DFT results

Task: estimate the HSE06 result for a Cr interstitial defect (Crᵢ) in wurtzite AlN (P6₃mc, #186) (in the lowest form on its migration path) (remark: not checked against measurements).
Answer: relaxation volume of the defect with charge 0 7.8 Å^3

Q: What does r2SCAN give for an As interstitial defect (Asᵢ) in baddeleyite-type HfO₂ (in the lowest form on its migration path) (remark: not checked against measurements)?
A: The relaxation volume of the defect with charge +3, electron chemical potential at the VBM is 17.3 Å^3 and the relaxation volume ΔV_rel of the +3 charge state, Fermi energy at the conduction band edge is 19.9 Å^3.

Q: What does r2SCAN give for a Rh monovacancy (V_Rh) in RhSi (P2₁3, #198)?
A: The relaxation volume V_rel calculated with a supercell of 128 lattice sites is -3.2 Å^3.

Q: What does r2SCAN give for a Na atom occupying a Ga lattice site (Na_Ga) in hexagonal GaN (in its lowest form at each charge) (remark: not checked against measurements)?
A: The relaxation volume of the defect with charge -1, electron chemical potential at the VBM is 7.7 Å^3, the relaxation volume ΔV_rel of the -1 charge state, Fermi energy at the conduction band edge is 2.0 Å^3, the dE_f/dε_∥ ((001) biaxial strain, tension positive, charge state -1, E_F = E_VBM) is -117 meV/%, the lowest slope of formation energy vs. tensile strain among defect orientations, uniaxial stress along [100], charge -1, Fermi level at the valence band maximum is -59 meV/% and the upper limit over orientations of the formation energy vs. tensile strain slope, uniaxial stress along [100], charge -1, Fermi energy at the valence band edge is -30 meV/%.